DFT results

Within r2SCAN's bands fitted to HSE06's (with spin-orbit coupling), tetraindium tritelluride [Pnnm] is found to have an energy gap E_g of the band structure used, at the HSE06+SOC level of 0.44 eV.

Within Boltzmann equation in r2SCAN, ZnAl2S4 [Fd-3m] is found to have an off-diagonal fraction κ_OD/κ_L at 300 K (BTE, r2SCAN) of 4.75 %, a lattice thermal conductivity anisotropy ratio κ_max/κ_min at 300 K (BTE, r2SCAN) of 1.00, a lowest directional κ_L at 300 K (r2SCAN) of 11.8 W/m·K, an average phonon broadening relative to mode frequency at 300 K from the BTE with the r2SCAN functional of 1.42 % and an average lattice thermal conductivity at 300 K from the Boltzmann transport equation with r2SCAN of 11.78 W/m·K.